Simulation summary

* AgCl3Mg [R-3]: r²SCAN+rVV10 bulk modulus K 46 GPa
* As5Ca2Ni6 [I4/mmm]: r2SCAN bulk modulus K 105 GPa
* ScNi4Zn [F-43m]: r²SCAN+rVV10 bulk modulus K 174 GPa
* BaCoO2 [P3_121]: r²SCAN+rVV10 bulk modulus K 94 GPa
* Nb2Te3 [C2/m]: r²SCAN+rVV10 bulk modulus K 55 GPa
* GaLaSn [Cmcm]: r²SCAN+rVV10 bulk modulus K 56 GPa
* ordered Ga0.125Al0.875N [Cm]: r2SCAN bulk modulus K 209 GPa
* Ca5Ge3O [I4/mcm]: r2SCAN bulk modulus K 42 GPa
* CoFe2PdPt4 [P4mm]: r2SCAN bulk modulus K 221 GPa
* InLiSeTe [I2_12_12_1]: r²SCAN+rVV10 bulk modulus K 32 GPa
* CuInO3SSr2 [P4/nmm]: r2SCAN bulk modulus K 93 GPa
* BiLiS2 [R-3m]: r²SCAN+rVV10 bulk modulus K 49 GPa
* NSc2Zn [Cmcm]: r2SCAN bulk modulus K 115 GPa
* Fe3Li5O10Ti2 [P-1]: r²SCAN+U bulk modulus K 120 GPa
* La2Ru2U [C2/c]: r2SCAN bulk modulus K 60 GPa
* BiCTi2 [P6_3/mmc]: r2SCAN bulk modulus K 124 GPa